Simulation summary

Compound & Space group & Case & Functional & Remark & Result \\
\hline
Pd$_{3}$Te & - & (110) slab, ~14 Å thick, outermost Pd replaced by Pt & HSEsol & doubtful: the cells may differ in a second way, such as a distortion that only some of them made, so their differences needn't come from the stated change & E$_{vac}$ − E$_{F}$ 4.83 eV \\
Ta3Mn & P4/mmm & (110) surface, 8.8 Å film & BEEF-vdW & - & DOS near E$_{F}$ (about ±0.2 eV) 1.014 states/eV per atom \\